Task: estimate the PET-OMat-S (machine-learned potential) result for PdPb3 [Pmmn].
Answer: enthalpy of formation -0.10 eV/atom

Task: estimate the PET-MAD-S 1.6 (machine-learned potential) result for Ag3VS3Te [R3m].
Answer: enthalpy of formation -0.43 eV/atom

Q: What does vdW-DF-C09 give for NiAg6 [R-3m] (remark: doubtful: it includes the strain energy of another functional's geometry)?
A: The enthalpy of formation is 0.15 eV/atom.

Task: estimate the PET-OMat-S+D3(BJ) (machine-learned potential) result for As3SbSTe5 [R3m].
Answer: enthalpy of formation -0.04 eV/atom

Task: estimate the r²SCAN+rVV10 result for Al4Se3S [P3m1] (remark: doubtful: it includes the strain energy of another functional's geometry).
Answer: enthalpy of formation -0.87 eV/atom

Q: What does DFT-LDA give for Ni5Co2SiGe3 [P3m1] (remark: doubtful: it includes the strain energy of another functional's geometry)?
A: The enthalpy of formation is -0.33 eV/atom.

Q: What does HSE06 hybrid DFT give for AuCuIn2 [P-6m2]?
A: The enthalpy of formation is 0.00 eV/atom.

Q: What does DFT (PBEsol) give for PbCdSnSe3 [P3m1]?
A: The enthalpy of formation is -0.48 eV/atom.

Task: estimate the DFT-LDA result for ZnNi5 [P-62m] (remark: doubtful: it includes the strain energy of another functional's geometry).
Answer: enthalpy of formation -0.06 eV/atom

Q: What does r2SCAN meta-GGA give for In2Al4P3Sb3 [P3m1]?
A: The enthalpy of formation is -0.35 eV/atom.

Q: What does r²SCAN+D3(BJ) give for Ca2Al2Se5 [P-3m1]?
A: The enthalpy of formation is -1.53 eV/atom.

Task: estimate the HSE06 hybrid DFT result for CrIr2 [C2/m].
Answer: enthalpy of formation 0.22 eV/atom

Q: What does DFT (PBEsol) give for Cu6MgGe [P4/mmm]?
A: The enthalpy of formation is -0.03 eV/atom.

Q: What does RPA@r²SCAN give for TaMn2P2 [I4/mmm] (remark: doubtful: it includes the strain energy of another functional's geometry)?
A: The enthalpy of formation is -0.39 eV/atom.

Q: What does DFT (PBEsol) give for Ta2MoO8 [Cmmm]?
A: The enthalpy of formation is -2.56 eV/atom.

Q: What does r2SCAN meta-GGA give for TaCo3 [P6_3/mmc]?
A: The enthalpy of formation is -0.07 eV/atom.